Computed values

Q: What does DFT (r2SCAN) give for C<sub>2</sub>Pb<sub>3</sub>Zr<sub>4</sub> [P6<sub>3</sub>/mmc]?
A: The density is 8.91 g/cm^3, the E<sub>compound</sub> − E<sub>competing</sub> phases is 70 meV atom⁻¹, the cohesive energy per atom is 5.80 eV atom⁻¹ and the total density of states (TDOS) at E<sub>F</sub> is 0.51 per eV per atom.